HSE06 on r2SCAN geometries gives an O atom (bonded to 3 Ga; 3.68 Å from the defect) at interstitial H (charge +1; as a hydroxyl; nearest metals In at 2.5 Å, In at 2.7 Å, In at 2.7 Å, Zn at 2.7 Å and Ga at 2.7 Å) in a-InGaZnO₄ model prepared by cooling at 3 K/ps (remark: such values missed their lab check; a learned potential made the glass) a quadrupole coupling C_Q of ¹⁷O of 6.57 MHz.